Simulation summary

- 4H-silicon carbide, (Sc_Si–F_i) defect complex, 4H polytype, charge -1, spin 1/2, on the quasi-cubic site of Si, about C1 symmetry, nucleus: C with 3 Si at 1.81 to 1.92 Å and 1 Sc at 2.26 Å, with the most spin: DD-PBE0 on HSE06 geometries (remark: this charge is never the stable one) isotropic ¹³C hyperfine coupling constant 52.3 MHz, anisotropic ¹³C HFC A_aniso (A∥ = A_iso + 2A_aniso) 53.4 MHz, spin density integrated over the atom's Voronoi cell 0.564 electrons